an adlayer of MoO2 on Mo(321) (1.11 nm² cell) was studied in optB88-vdW//rev-vdW-DF2 (remark: not checked against measurements; at best metastable in rev-vdW-DF2), where its average binding energy per adsorbate at 9.0 per nm², with negative meaning bound equals -6.34 eV and its average binding energy per adsorbate at 10.8 per nm², with negative meaning bound equals -5.57 eV.
Within RPBE//rev-vdW-DF2, C2H4(ads) on Ir(100) (1.19 nm² surface supercell) (remark: a forced packing, past saturation) is found to have an average binding energy per adsorbate at 7.6 per nm², with negative meaning bound of 0.25 eV.
an adlayer of tmeda on Al-terminated Ni2Al3(10-11) (1.93 nm² cell, tmeda: tetramethylethylenediamine) was studied in RPBE//rev-vdW-DF2 (remark: not checked against measurements), where its average binding energy per adsorbate at 0.5 per nm², with negative meaning bound equals -0.25 eV, its average binding energy per adsorbate at 1.0 per nm², with negative meaning bound equals -0.07 eV, its average binding energy per adsorbate at 1.6 per nm², with negative meaning bound equals 0.17 eV and its average binding energy per adsorbate at 2.1 per nm², with negative meaning bound equals 0.12 eV.
Within r²SCAN+rVV10//rev-vdW-DF2, Rh(100) with a 1,5-cyclooctadiene adlayer (1.16 nm² cell, cod: 1,5-cyclooctadiene) (remark: not checked against measurements) is found to have an average binding energy per adsorbate at 0.9 per nm², with negative meaning bound of -2.82 eV, an average binding energy per adsorbate at 1.7 per nm², with negative meaning bound of -2.77 eV and an average binding energy per adsorbate at 3.4 per nm², with negative meaning bound of -2.15 eV.
Within optB88-vdW//rev-vdW-DF2, an adlayer of NO on Si/Ti-terminated Ti5Si3(0001) (1.44 nm² cell) (remark: not checked against measurements) is found to have an average binding energy per adsorbate at 2.1 per nm², with negative meaning bound of -4.56 eV, an average binding energy per adsorbate at 2.8 per nm², with negative meaning bound of -4.09 eV and an average binding energy per adsorbate at 3.5 per nm², with negative meaning bound of -3.80 eV.
a layer of adsorbed CO on the Al/Cu-terminated (101) facet of θ-CuAl2 (1.41 nm² surface supercell) was studied in r²SCAN+rVV10//rev-vdW-DF2 (remark: not checked against measurements), where its average binding energy per adsorbate at 0.7 per nm², with negative meaning bound equals -0.74 eV and its average binding energy per adsorbate at 4.3 per nm², with negative meaning bound equals -1.01 eV.
an adlayer of P(CH3)3 on Al/Cu-terminated η2-CuAl(001) (axes b < c < a) (1.23 nm² cell) was studied in rev-vdW-DF2 (remark: not checked against measurements), where its average binding energy per adsorbate at 0.8 per nm², with negative meaning bound equals -1.37 eV, its average binding energy per adsorbate at 1.6 per nm², with negative meaning bound equals -1.32 eV, its average binding energy per adsorbate at 2.4 per nm², with negative meaning bound equals -1.23 eV and its average binding energy per adsorbate at 3.2 per nm², with negative meaning bound equals -1.02 eV.